DFT results

Fe7Ga3 in C2/m, monoclinic by DFT (r2SCAN) => average volume per atom 12 Å3/atom
Bi4Se4TeS in C2/m by r2SCAN+rVV10 => average nearest-neighbor distance around Bi (CN = 6) 2.990 Å
Zr4Ag3(1 0 0) in I4/mmm, tetragonal, 6.7 Å film by r2SCAN+SOC => vacuum work function 3.4 eV
Y5Pd4In(1 0 1) in P4/mmm, tetragonal, 13.7 Å film by DFT (PBEsol) => surface energy γ 1.5 J m-2
V2CrCo(1 1 0) in P4/mmm, tetragonal, 4.1 Å film by N12 => vacuum work function 4.2 eV
ordered Cs0.5Rb1.5KAs in P3m1, trigonal, Sr_Cs defect, 1 in 4 by PET-OMat-S (machine-learned potential) => substitution energy -0.5 eV
Ba2Sr4N3H3 in C2/m, monoclinic by WC (remark: doubtful: it includes the strain energy of another functional's geometry) => formation enthalpy -0.7 eV per atom
PtSSe, P substituting for Se (site 3 of 4) in a sheet, 1 in 12 by DFT (PBEsol) => substitution energy 1.0 eV